DFT results

compound  space group  case  functional  remark  result
reaction Cu(hfac)* → Cu(CF3C(O)CC(CF3)O)* + H* on Al/Cu-terminated θ-CuAl2(101)  -  hfac: hexafluoroacetylacetonate  optB88-vdW//rev-vdW-DF2  this method puts whole depositions too far uphill  ΔEr (each adsorbed species calculated separately) 0.59 eV
wurtzite GaN  P63mc  Li on Ga's site next to Mn on Ga's site, charge 0, spin 1, about Cs symmetry, nucleus: Ga with 4 N at 1.87 to 2.04 Å, 3.21 Å from the atom with the most spin, mean of 2 alike  hybrid DFT (HSE06)  the isotropic part lacks core polarization  smallest-magnitude principal value of the ⁶⁹Ga hyperfine tensor 21.8 MHz; ⁶⁹Ga A-tensor eigenvalue of intermediate magnitude 22.1 MHz; principal value of A(⁶⁹Ga) with the greatest magnitude 27.1 MHz
diamond cubic elemental silicon  Fd3̄m, No. 227  pair made of a C interstitial defect and Sb on a lattice site, net spin moment: 1 μB for charge 0, 0 μB for charge -1  HISS + one-dimensional multiphonon theory with HSE06 coupling  such values missed their lab check badly, and real capture can be far faster  direct MPE electron capture cross section at 300 K (initial charge 0) 6e-15 cm²
reaction AlH2(acac)* → AlH(acac)* + H* on Al-terminated Ni2Al3(10-11)  -  acac: acetylacetonate  harmonic transition-state theory on RPBE//rev-vdW-DF2  -  log10 of the backward rate constant in site⁻¹ s⁻¹ at 300 °C and unit coverages 9.1; common logarithm of the reaction probability per molecule striking the surface from the gas at 300 °C 0.0
AlAs (aluminium arsenide)  F4̄3m, No. 216  interstitial copper at the 90° Shockley partial with an arsenic core, Burgers vector 1/6⟨112⟩, line along ⟨110⟩, glide plane (111), core structure: glide set, with the double-period reconstruction, one defect per 16.1 Å of line  HSE06 on r2SCAN geometries  not checked against measurements; includes the potential of a charged line, which depends on the cell  Fermi level above the bulk VBM at which the defect at the core changes between charge states -1 and -3 1.08 eV
extra Ni atom in OSG (SiCOH) in which one quarter of the bridges are CH₂  -  averaged over the lowest-energy site in each cell  HSE06 on r2SCAN geometries  not checked against measurements; the glass is a bond-switching model  charge-state transition level (+2/+1) referenced to the VBM 0.93 eV; charge-state transition level (+1/0) referenced to the VBM 3.84 eV; charge-state transition level (0/-1) referenced to the VBM 4.23 eV
the reaction SiCl4* → SiCl3* + Cl* on Ru/Si-terminated CsCl-type RuSi(110) precovered with 6.2 Cl per nm²  -  0.97 nm² cell  r2SCAN+rVV10//rev-vdW-DF2  the same calculation in rev-vdW-DF2 missed its lab check on clean surfaces' barriers; the search may have missed a lower arrangement of the layer; DFT didn't follow the whole path  transition-state energy relative to the adsorbed reactant 1.88 eV; apparent activation energy relative to the gas-phase reactant 1.50 eV
amorphous Ga-Zn-O with Ga:Zn = 1:2  -  Zn atom (with a share of the trapped electrons; neighbours O at 1.94, 2.04 and 2.19 Å; nearest metal Ga at 2.47 Å; 3.65 Å from the defect) at interstitial H (charge -1; as a hydroxyl; nearest metals Zn at 2.5 Å, Ga at 2.5 Å, Zn at 2.6 Å, Zn at 2.7 Å and Zn at 3.0 Å)  LAK on r2SCAN geometries  such values missed their lab check; a learned potential made the glass; metals trap two of the electrons, and in HSE06 such forms are almost never as stable as charge +1; includes a lasting rearrangement of the glass  C_Q (e²qQ/h) of ⁶⁷Zn -25.4 MHz; asymmetry ηQ of the quadrupole coupling tensor 0.59
OH-terminated amorphous SiO₂ (4.1 OH nm⁻²)  -  band of the C-H stretch of CH2 bonded to C and N (mixed with the antisymmetric C-H stretch of CH2 bonded to two C; the highest in wavenumber of 3 such; 2 modes per cell) at the reacting site after the step O-H* + SiMe3(NC4H8) → O-SiMe2(NC4H8)* + CH4, computational cell 1.5 nm² in area  r2SCAN+rVV10  such values missed their lab check in r2SCAN+rVV10; one small patch, and a learned potential made the glass; the product may have lower forms  ν̃_harm of the band's lowest-wavenumber component 3068 cm-1; harmonic wavenumber of the highest mode in the band 3087 cm-1
Ti₅Si₃ (pentatitanium trisilicide)  P6₃/mcm, No. 193  Ti-site Sb, lowest-energy inequivalent site  RPBE on r2SCAN geometries  not checked against measurements  Sb impurity formation energy, referenced to bulk Sb and bulk Ti 2.71 eV
bixbyite yttrium(III) oxide  -  pair made of O-site N and Y-site Hf, charge 0, C1 symmetry, local vibrational mode: the only one  PBEsol at r2SCAN's lattice  its lab check passed, but had no case like this  harmonic frequency 683 cm-1
a shorted capacitor of wurtzite Al0.75Y0.25N (0001) between N-ended ZrN(111) electrodes  -  8 cation planes thick, ordered alloy with zigzag chains of the rarer cation, rock-salt ZrN strained to fit the film, single domain  LDA on r2SCAN+rVV10 geometries  not checked against measurements; an electrode reconstructed; an interface reacted  electric field in the film perpendicular to the interfaces (positive in the polarisation direction) -4.1 MV/cm
amorphous Ta3N5  -  one Ar atom, at one cell's bottleneck, in a ring of 5 Ta and 5 N atoms, centred 1.78 Å from the nearest atom of the undisturbed glass, closest contact Ar to N 2.44 Å  r2SCAN+rVV10  not checked against measurements; a learned potential made the glass; bonds of the glass change; a lower path may be missing; counted from a lower form of the glass  overall diffusion barrier along the optimal minimum-energy path (MEP) through the glass, referenced to the lowest-energy site 4.18 eV
acid attack by aqueous H₃O⁺ on the silicon nitride model cluster Si(NH₂)₃-NH₂ with hydrolysis of its Si–N bond  -  no additional explicit H2O molecules, 1 mol/L etchant, associative route  ωB97M-V/SMD//B3LYP-D4  this method missed its lab check; with so few waters the separated reactants lie too high, so the etchant seems too reactive  reactant-complex free energy at 25 °C, referenced to the free reactants -95.4 kJ mol⁻¹; relative Gibbs energy of TS1 (Si-O bond forming and H transfer, 25 °C, separated reactants taken as zero) -33.3 kJ mol⁻¹; G(adduct intermediate) − G(separated reactants) at 25 °C -159.9 kJ mol⁻¹; Gibbs free energy of TS2 (Si–N bond cleavage) relative to the separated reactants at 25 °C -124.0 kJ mol⁻¹; G(product complex) − G(separated reactants) at 25 °C -146.8 kJ mol⁻¹
V_O near the interface of HfO₂/SiO₂ on Si₀.₇₅Ge₀.₂₅(001) pseudomorphically strained to Si  -  0.3 Å into the Si0.75Ge0.25 from interface 1, the upper (001) face of Si0.75Ge0.25 against SiO2, total charge 0, reaction: Si-Si + H2 → Si-H + H-Si  r2SCAN+rVV10 + transition-state theory with a kT/h prefactor  one path at one site in one model; not checked against measurements  log10 of the ZPE-corrected forward rate constant in s⁻¹ at 125 °C -16.6; log10 of the ZPE-corrected forward rate constant in s⁻¹ at 400 °C -4.3; log10 of the ZPE-corrected reverse rate constant in s⁻¹ at 125 °C -5.5; log10 of the ZPE-corrected reverse rate constant in s⁻¹ at 400 °C 2.3
non-crystalline In–Ga–Zn oxide with [In]:[Ga]:[Zn] = 2:1:2  -  O atom (bonded to 1 In, 1 Ga and 1 Zn; 3.71 Å from the defect) at interstitial H (charge -1; as a hydroxyl; nearest metals Zn at 2.3 Å, Zn at 2.4 Å, In at 2.4 Å, Zn at 2.5 Å and Ga at 3.3 Å)  DFT (r2SCAN)  not checked against measurements; a learned potential made the glass; it may ionize in a larger cell; metals trap two of the electrons, and in HSE06 such forms are almost never as stable as charge +1; without the cell's charged background, about 0.2 eV higher per unit of positive charge; with the core hole its sign may differ  initial-state ΔBE(O 1s) vs. the O mean in the defect-free film -0.41 eV; O 1s binding energy shift in the initial-state approximation, relative to the same atom without the defect -0.15 eV
additional molybdenum atom in the amorphous Hf₂Si₂O₅N₂ matrix  -  EF at midgap  PBEsol on r2SCAN geometries  not checked against measurements; a learned potential made the glass  equilibrium charge state 2 e
gas-phase dissociative ionization e⁻ + AsMe2(OiPr) → AsMe(OiPr)⁺ + CH3 + 2 e⁻  -  -  PBE0-D3(BJ)//ωB97X-D3(BJ)  not checked against measurements  minimum energy thermochemically required for the reaction at 0 K 9.77 eV
amorphous In-Ga-Zn oxide (In:Ga:Zn = 1:1:2)  -  Zn atom (bonded to 4 O; 2.02 Å from the defect) at an O vacancy (charge +2; the missing O was bonded to 1 In and 2 Zn; nearest metals Zn at 2.0 Å, Zn at 2.4 Å, In at 2.7 Å, Ga at 3.1 Å and Ga at 3.5 Å)  DFT (r2SCAN)  such values missed their lab check; a learned potential made the glass  C_Q (e²qQ/h) of ⁶⁷Zn 21.9 MHz; asymmetry ηQ of the quadrupole coupling tensor 0.54
hydroxylated α-Al₂O₃(0001) with a bridging OH density of 15.3 nm⁻²  -  band of the O-H stretch of hydrogen-bonded OH bonded to two Al (one mode per cell) at the reacting site after the step O-H* + RuCp2 → O-Ru(C5H5)* + CpH, computational cell 1.4 nm² in area  rev-vdW-DF2  such values missed their lab check in r2SCAN+rVV10; the product may have lower forms  harmonic vibrational frequency 3602 cm-1
BN (boron nitride)  F4̄3m, No. 216  B-site Fe, total magnetic moment 4 μB for q = +1 and 5 μB for q = 0, metastable configuration at q = +1  DD-r2SCAN  a lower electronic state was found; from an extrapolated curve; such barriers missed their lab check, and real ones can be far lower  classical h⁺ capture barrier (CCD curve crossing, q_initial = 0) 0.06 eV
Ni(CO)4 adsorbed on Al-terminated NiAl(100)  -  -  rev-vdW-DF2  some starts fell apart, so it may be short-lived  nearest-neighbour Ni_ads–Al_surf distance 2.41 Å; nearest-neighbour C_ads–Al_surf distance 2.08 Å; nearest-neighbour O_ads–Al_surf distance 1.85 Å; longest nickel-carbon bond length in the adsorbate 2.02 Å; longest carbon-oxygen bond length in the adsorbate 1.31 Å
zinc-blende GaP  F-43m  Si on Ga's site next to a vacancy of Ga, charge 0, Cs symmetry, atom: the defect's Si, with 4 P as neighbours  DFT (r2SCAN)  the ground state's spin is unsure; a nearby empty level may soften the modes too much  single-atom spring constant k_max along the stiffest direction with all other atoms clamped 14.5 eV/Å²; middle eigenvalue of the on-site force-constant matrix with all other atoms held fixed 13.3 eV/Å²; smallest eigenvalue of the on-site force-constant matrix with all other atoms held fixed 12.6 eV/Å²
bare (110)-oriented tungsten surface  -  O atom (in ClOW; bonded to W, and to W of the surface) of reacted WOCl4 (split into ClOW (on W) and 3 × Cl (on W)), θ = 0.88 nm⁻²  PBEsol ΔSCF on r2SCAN+rVV10 geometries  not checked against measurements; other products may be lower  BE(O 1s) + Φ(adsorbate-free surface) − BE(O 1s, O bonded to W in WOCl₄ gas) -3.68 eV
a single In adatom on bare wurtzite ZnO(10-10)  -  -  transition-state theory on rev-vdW-DF2 with r2SCAN+rVV10's prefactor  the same calculation in r2SCAN+rVV10 missed its lab check on barriers  per-path rate constant for hopping in the direction with the second-lowest barrier at 25 °C 1.6e-07 s⁻¹; per-path rate constant for hopping in the direction with the second-lowest barrier at 100 °C 0.0011 s⁻¹; per-path rate constant for hopping in the direction with the second-lowest barrier at 250 °C 27 s⁻¹; per-path rate constant for hopping in the direction with the second-lowest barrier at 400 °C 7400 s⁻¹
amorphous In-Ga-O with In:Ga = 2:1  -  In atom (bonded to 5 O; 3.65 Å from the defect) at an O vacancy holding two H (charge +2; as one H on metal and a hydroxyl; the missing O was bonded to 2 In and 1 Ga; nearest metals Ga at 1.9 Å, In at 2.2 Å, In at 2.2 Å, In at 3.4 Å and In at 3.7 Å)  DFT (r2SCAN)  not checked against measurements; a learned potential made the glass; without the cell's charged background, about 0.2 eV higher per unit of positive charge; with the core hole its sign may differ  initial-state ΔBE(In 1s) vs. the In mean in the defect-free film 0.12 eV; In 1s binding energy shift in the initial-state approximation, relative to the same atom without the defect 0.04 eV
C dangling bond (backed by three Si) with added OH near the interface of Al2O3 on 4H-SiC(0001)  -  1.1 Å deep in 4H-SiC, interface 2, C-face (0001̄) 4H-SiC/Al₂O₃  hybrid DFT (HSE06)  one site in one model; the passivant also bonds to other atoms; the passivant doesn't stay bonded at the defect; the defect moves or rebonds away from this site; its depth differs with its charge; this method missed its lab check  C1̄3 Fermi contact hyperfine constant A_iso of the most spin-polarized atom, charge state +1 10.1 MHz
zinc-blende gallium(III) arsenide  -  pair made of a Ga-site vacancy and As-site Si, charge -1, spin 1/2, about Cs symmetry, nucleus: As with 3 Ga at 2.42 to 2.46 Å, 3.74 Å from the atom with the most spin, mean of 2 alike  hybrid DFT (HSE06)  this charge is never the stable one; the isotropic part lacks core polarization; in a test radical the isotropic part was over 25% off the all-electron value  ⁷⁵As principal hyperfine coupling constant of smallest magnitude 94.0 MHz; arsenic-75 hyperfine tensor eigenvalue with the middle absolute value 96.0 MHz; ⁷⁵As A-tensor principal value A3 (ordered by increasing magnitude) 126 MHz
interstitial H in amorphous In-La oxide (In:La = 5:1)  -  mean over sites, Fermi level at the conduction band minimum, against ½H2  HISS  a learned potential made the glass; not checked against measurements; some of its traps are shallow in r2SCAN, and may ionise in a larger cell  E_f (q = -1) 0.25 eV
amorphous In-Ga-Zn oxide (In:Ga:Zn = 1:3:6)  -  O atom (neighbours Ga at 1.90 Å (which has 4 O), Zn at 1.97 Å (4 O), Zn at 2.02 Å (4 O), Zn at 2.09 Å (4 O); 1.88 Å from the defect) at an O vacancy (charge +2; the missing O was bonded to 1 Ga and 2 Zn; nearest metals Zn at 1.8 Å, Ga at 2.4 Å, Zn at 2.5 Å, Zn at 2.7 Å and Ga at 2.8 Å)  r2SCAN with half a core hole  such values missed their lab check; a learned potential made the glass; includes a lasting rearrangement of the glass  E_onset(with defect) − E_onset(without defect) for the same atom's O K-edge absorption 0.27 eV; O K-edge XAS centroid shift vs. the same atom in the defect-free structure -0.30 eV
3C-SiC  F-43m  Pt on Si's site, net spin 2 μB at charge 0 and 3 μB at charge -1  DD-r2SCAN  the spin is unsure; the carrier changes its orbital on the way; such barriers missed their lab check, and real ones can be far lower  height of the crossing point above the initial-state minimum in the configuration coordinate diagram, electron capture at q = 0 0.16 eV; Marcus barrier for electron capture in charge state 0 0.19 eV; Marcus barrier height for hole trapping at the defect with charge -1 2.08 eV
SiCl₄* → SiCl₃* + Cl* step on Si-terminated NbSi₂(101̄2) at a CH₃O precoverage of 3.9 nm⁻²  -  slab area 1.53 × 10⁻¹⁴ cm² per cell  harmonic transition-state theory on RPBE//rev-vdW-DF2  may be too fast, as any rise to the separated fragments isn't counted  log10(reaction probability per collision from the gas) at 300 °C, site blocking by the layer ignored -16.1